Computed values

With DFT (r2SCAN), we obtain for cubic BN (boron nitride) (space group F-43m) (pure shear stress on the (111) plane in the [1-10] direction) (remark: this method missed its lab check) an ideal shear strength (first peak of the true stress) of 75.5 GPa and a ratio of the ideal strength to the shear modulus of 0.209.
Calculations on ordered B-for-Si substitution (1 per 32 Si sites) in Si (silicon) (space group Fd-3m) (neutral Si31B supercell, space group I-43m, (111)[11-2] shear, all other stress components relaxed) with RPBE (remark: not checked against measurements; earlier instabilities weren't tested) yield an ideal shear strength (first peak of the true stress) of 7.95 GPa, an engineering shear strain at the peak stress of 29.9 % and a change in the ideal shear strength from the pure host's of 1.8 %.
With DFT (r2SCAN), we obtain for hexagonal AlN (aluminum nitride) (space group P6_3mc) (wurtzite-type, sheared along [0001] on (10-10) with the remaining stresses relaxed to zero) (remark: this method missed its lab check; in r2SCAN an instability sets in before the peak) an ideal shear strength (first peak of the true stress) of 30.5 GPa and a ratio of the ideal strength to the shear modulus of 0.246.
With DFT (r2SCAN), we obtain for an ordered alloy with N on 1 of 16 C sites in C (space group Fd-3m) (neutral C15N cell of symmetry R3m, in shear on (111) along [11-2], other stresses relaxed) (remark: not checked against measurements; the cell distorts with no load, and only one orientation of that was followed; earlier instabilities weren't tested) an ideal shear strength (first peak of the true stress) of 34.6 GPa and an engineering shear strain at the peak stress of 8.8 %.